* pristine Ru(0001), reaction Ru(EtCp)(dmpd) → C14H19Ru* + H* (by C-H scission; Ru(EtCp)(dmpd) = (2,4-dimethylpentadienyl)(ethylcyclopentadienyl)ruthenium) at a full inhibitor layer of acetylacetone (enol) (bound by Hacac → C5H7O2* + ½ H2; 2.5 per nm²), less one molecule per cell,, A = 1.57 nm² per cell: r2SCAN+rVV10 QTAIM charge of the reacting Ru atom at the transition state 0.09 e, QTAIM charge of the reacting C atom at the transition state -0.16 e, QTAIM charge of the reacting H atom at the transition state -0.07 e